Computed values

According to DFT-HSE06, Hg3 Mg1 S4 (space group R3m) has a calculated minimum direct band gap of 0.946 eV.
At the DFT-r2SCAN level, Au1 Pd2 Sr4 (space group R-3m) (ordered R-3m structure with 100% unlike-atom pairs) shows a cell volume per atom of 30.2 Å^3/atom.
According to DFT-r2SCAN, VPt4Si5 (space group P3m1) has a calculated band-gap energy of 0.00 eV.
According to r2SCAN+SOC, Mg4 S1 Sb2 (space group I4/mmm) has an effective mass of electrons of 0.18 m_e.
According to rev-vdW-DF2, Ga2 Se1 Te1 (space group P-6m2) (ordered P-6m2 structure with 0% unlike-atom pairs) has a cell volume per atom of 27.7 Å^3/atom.
At the DFT-PBEsol level, Ag1 In2 Zn1 (space group R-3m) shows a second-order elastic constant C33 of 134.1 GPa, a second-order elastic constant C44 of 31.53 GPa, a ν_H of 0.376, a polycrystalline P-wave velocity of 3.241 km s⁻¹, a polycrystalline transverse sound velocity of 1.446 km s⁻¹ and a Debye temperature from elastic constants of 178.8 K.
At the DFT-PBEsol level, CrRh2Sn (space group I4/mmm) shows a cell volume per atom of 14.7 Å^3/atom.
At the MACE-MPA-0 (machine-learned potential) level, Ag1 Cu1 In2 Se4 (space group I-42m) shows a heat of formation of -0.44 eV per atom.
According to HSE06@PBE, wolframite indium tantalate (uniaxial strain ε = -2% along [100]) has a calculated band-gap energy of 5.52 eV.
According to DFT-PBEsol, Al1 Be1 Ir1 Zr1 (space group F-43m) has a cell volume per atom of 14.7 Å^3/atom.
According to EAM (force field), Co1 Ta2 W1 (space group R-3m) has a second-order elastic constant C11 of 232.6 GPa, a second-order elastic constant C12 of 119.6 GPa, a second-order elastic constant C13 of 80.24 GPa, a second-order elastic constant C33 of 267.8 GPa and a second-order elastic constant C44 of 15.55 GPa.
At the DFT-PBEsol level, K2ZrTaS6 (space group Fm-3m) shows a cell volume per atom of 23.5 Å^3/atom.
At the DFT-PBEsol level, FeSi5 (space group I4/mcm) (on the lattice of FeGa5) shows a D(E) averaged from about 0.4 eV below to about 0.4 eV above E_F of 0.593 states/eV per atom, a degree of spin polarisation around E_F of 6.24 %, a second-order elastic constant C11 of 6.78 GPa, a second-order elastic constant C12 of -62.90 GPa, a second-order elastic constant C13 of 0.15 GPa and a second-order elastic constant C33 of 152.4 GPa.
At the DFT-PBEsol level, BaSr2SnO (space group P4/mmm) shows a K_0 of 46 GPa.
According to r2SCAN+D3(BJ), BiAs7S12 (space group Pm) (on the lattice of BiAs7Se12) has an orientationally averaged effective hole mass (harmonic average) of 2.201 m_e.
At the rVV10 level, Hf1 S2 Se4 Zr2 (space group P3m1) ((0001) biaxial strain, ε = +0.75%) shows a calculated minimum direct band gap of 0.924 eV.